Compound, Symmetry, System, Functional, Remark, Result
interstitial H at the metastable form of the coincidence interface of C54 TiSi2(001) with N-terminated wurtzite AlN(000-1), -, "one solute atom in 0.79 nm², cells matched 4:9 at the surfaces, in-plane twist 0.1°, AlN strains 2.5% and 1.9%, abc setting ordered shortest to longest", GGA-PBEsol, "not checked against measurements; an idealized interface, with no sites tried inside the AlN; the clean interface may be only metastable", most negative segregation energy from an interstitial site in bulk TiSi2 (negative if segregation is favoured) -0.79 eV
an isolated pair of neutral H and Pb atoms, -, "lowest electronic state found, relative to the separate atoms", scalar-relativistic r²SCAN, not checked against measurements, interatomic potential at 0.07 Å 8794.4 eV; interatomic potential at 0.1 Å 5002.4 eV; interatomic potential at 0.125 Å 3410.5 eV; interatomic potential at 0.15 Å 2428.7 eV; interatomic potential at 0.2 Å 1353.3 eV; interatomic potential at 0.25 Å 837.6 eV
"Zn cluster with 2 atoms on H-covered Si(111), at one H per top Si atom", -, "most stable configuration found, no reaction with the surface", GGA-PBEsol, the same calculation in r2SCAN+rVV10 missed its lab check, "average adatom–adatom binding energy per atom of the cluster, isolated-adatom reference (positive = attractive) 0.11 eV; dissociation energy for loss of one atom as an isolated adatom 0.21 eV; formation energy per atom relative to the bulk metal 1.40 eV; mean adsorption energy per atom relative to free atoms (positive = exothermic) 0.18 eV"
MoP, P-6m2, "dissolved Co, rich limits set by the pure elements or spontaneous vacancies, ignoring other compounds", PBEsol on r²SCAN geometries, not checked against measurements, "equilibrium activation energy for diffusion by the interstitial mechanism, relative to its most stable site (Mo-rich limit) 2.63 eV; equilibrium activation energy for diffusion by the interstitial mechanism, relative to its most stable site (P-rich limit) 4.16 eV"
α-cristobalite SiO2(101) with 4.9 OCH3 per nm², -, "recoil ejection of H from the surface, outermost H atom with 1 H-C bond to the surface, recoil along the outward surface normal, 1.63 nm² cell, 0 K", r²SCAN molecular dynamics, "not checked against measurements; from the kinematics of one elastic head-on hit from behind, so not a sputtering threshold", lowest helium-ion bombardment energy capable of producing the threshold recoil 7.51 eV; lowest neon-ion bombardment energy capable of producing the threshold recoil 26.7 eV; lowest argon-ion bombardment energy capable of producing the threshold recoil 50.3 eV; lowest krypton-ion bombardment energy capable of producing the threshold recoil 103 eV; lowest xenon-ion bombardment energy capable of producing the threshold recoil 160 eV; threshold electron energy for knock-on ejection 2.22 keV
clean ruthenium (0001) surface, -, "reaction Hf(NEtMe)4 → C12H31HfN4* + H* (by C-H scission; Hf(NEtMe)4 = tetrakis(ethylmethylamido)hafnium) at a full inhibitor layer of bis(dimethylamino)dimethylsilane (bound by SiMe2(NMe2)2 → SiC6H17N2* + ½ H2; 1.9 per nm²), 10 Pa gas pressure, 1.57 nm² cell", transition-state theory on r²SCAN+rVV10, "not checked against measurements; assumes that the H is carried off; the inhibitors move aside, over an unknown barrier; with estimated vibrations", "log10(r_net / s⁻¹) per site at 150 °C, competing reactions neglected -10.1; log10(r_net / s⁻¹) per site at 250 °C, competing reactions neglected -9.5; log10(r_net / s⁻¹) per site at 350 °C, competing reactions neglected -9.1"
bare TiN(100) versus amorphous Si3N4 with 4.3 NH2 and 4.3 NH per nm², -, "initial uptake of RuO4 after the inhibitor pyridine (100 Pa; a full layer wherever it stays), precursor at 10 Pa", transition-state theory on optB88-vdW//r²SCAN+rVV10 (no better than guessing on published processes), "r2SCAN+rVV10 missed its lab check on sticking probabilities; first steps on ideal surfaces, not a film's selectivity; one patch of a glass that a learned potential made; the slab has a lower form; this approach missed its lab check on selectivity; uptake on TiN(100) may be too high", log10(rate on TiN(100) / rate on Si3N4) at 150 °C 7.9; log10(rate on TiN(100) / rate on Si3N4) at 250 °C 7.3
hydroxylated m-ZrO2(-111) with 4.5 × 10¹⁴ bridging OH/cm², -, "tetrakis(dimethylamido)zirconium adsorbed on a full inhibitor layer of bis(dimethylamino)dimethylsilane (bound by SiMe2(NMe2)2 + H* → SiC4H12N* + C2H7N; 2.3 per nm²), slab cell with a surface area of 1.33 nm²", r²SCAN+rVV10, not checked against measurements; the reference layer relaxed to a lower form, non-dissociative adsorption energy (negative if bound) -0.62 eV